LaBiFe2O6 (R3)
functional: DFT (r2SCAN)
mean atomic volume: 12.2 Å^3/atom

Cu3SF (P-1)
functional: r²SCAN+rVV10
theoretical energy band gap: 0.78 eV

MnNiGe (F-43m), (331) surface
functional: DFT (r2SCAN)
surface energy γ: 1.52 J m-2

Cu3O2(BO3) (P2_1/c)
functional: r²SCAN+U
E_form: -1.25 eV/atom